formula  space group  system  theory  result  experimental value
MgO  Pm-3m  (100) surface  r2SCAN  γ_surf 0.65 J m-2  MgO (Fm-3m): surface energy = 1.15 J/m² ((100) face, 293 K, effective fracture surface energy, may include plastic work, cleavage)
ZrTiCr4  P-3m1  -  r2SCAN  modulus of rigidity 52 GPa; Young's modulus (Y) 137 GPa  -